Calculated properties

Within hybrid DFT (HSE06), the (100) surface of K3NiO2 (P42/mnm) (12.0 Å film) is found to have an ionization energy of 2.4 eV.